We ran DFT (LDA) on a (100) slab of GaAu (Pnma, no. 62) (6.2 Å film) and found that its calculated band gap is 0.00 eV. When bulk GaAu (B31, Pnma) is measured, the band gap is 0 eV (a metal, no gap). When ZnMgHg2Cd6Te10 (Pm, no. 6) is calculated with PET-MAD-S 1.6 (machine-learned potential), the volume is 34.4 Å³/atom. We ran DFT-PBE on a (10-10) slab of VWN2 (P-3m1, no. 164) (4.9 Å film) and found that its surface energy is 2.01 J/m2. We ran DFT-PBE on a (101) slab of ordered Al0.5In0.5 (P4/mmm, no. 123) (12.9 Å film) and found that its surface energy is 0.40 J/m2. We ran PBEsol+D3 on a (001) slab of θ-Al2O3 (C2/m, no. 12) (5.5 Å film) and found that its ionization energy is 6.72 eV. When an atomically thin sheet of PtSTe is calculated with DFT-PBE (remark: doubtful), the electron affinity is 3.90 eV. We ran DFT-r2SCAN on Zr_Ti (site 2 of 2) in ordered TiSi0.75Ge0.25 (Fmmm, no. 69) (1 in 16) and found that its lattice constant a is 7.330 Å, its lattice constant b is 7.598 Å, its lattice constant c is 8.637 Å, its mean distance from the doped site to its 12 nearest neighbours is 2.847 Å and its change in volume per atom is 1.619 %. When a (010) slab of double perovskite TiLa2MgO6 (8.5 Å film) is calculated with DFT (LDA) (remark: doubtful: it includes the strain energy of another functional's geometry), the surface energy is 1.41 J/m2.